PBEsol ΔSCF on HSE06 geometries gives a Si atom (bonded to 4 O at 1.58 to 1.80 Å; 0.0 Å from the defect's centre; 1.5 Å into the amorphous SiO2 from the interface) at a Si dangling bond (backed by three O) (charge +1; 1.5 Å into the amorphous SiO2 from the interface) in a stack of Si(001)–SiO2 interface model 2 (remark: atoms' shifts narrowly missed their lab check; one small model of the interface; the frozen core made Si's shifts 12% too large in test molecules) a XPS binding-energy shift of Si 2p from the same atom's defect-free value of 1.56 eV, an initial-state contribution to the Si 2p core-level shift relative to the same atom without the defect of 1.85 eV and a ΔEB^final(Si 2p), screening term only, vs. the same atom without the defect of -0.29 eV.